DFT results

- TaCo4Ga3 (I4/mmm), (100) slab, 10.2 Å film: HISS (remark: doubtful) workfunction 4.52 eV
- CuFeSb (R3m), (11-20) slab, 6.1 Å film: hybrid DFT (HSE06) (remark: doubtful: the cells may differ in a second way, such as a distortion that only some of them made, so their differences needn't come from the stated change) workfunction 4.67 eV
- SrCuSn2 (Cmcm), (001) slab, 6.8 Å film: HSEsol workfunction 4.15 eV
- MnFeCoPd (P4mm), (110) surface, 7.7 Å film: hybrid DFT (HSE06) workfunction 4.34 eV
- Au2SnSb (R3m), (11-20) slab, 10.3 Å film: HISS+SOC workfunction 4.59 eV
- CaLa4Zn5 (P4/mmm), (110) slab, 7.8 Å film: hybrid DFT (HSE06) workfunction 3.11 eV
- VSnSe4 (C2/m), two-dimensional structure, 2 layers: rVV10 workfunction 5.60 eV
- HfTaB4 (P6/mmm), (11-20) slab, 7.8 Å film: DFT (r2SCAN) workfunction 4.88 eV
- IrCuZnGa (I-4m2), (100) slab, 3.8 Å film: TM (remark: doubtful) workfunction 4.30 eV
- Mg2Pd2In3 (C2/m), (110) slab, 7.8 Å film: DFT (PBEsol) (remark: doubtful: the cells may differ in a second way, such as a distortion that only some of them made, so their differences needn't come from the stated change) workfunction 3.79 eV
- TiCl3 (C2/c), sheet, 1 layer: rVV10 workfunction 5.36 eV
- TaGeSb (P4/nmm), (100) surface, 7.4 Å film: DFT (r2SCAN) workfunction 4.46 eV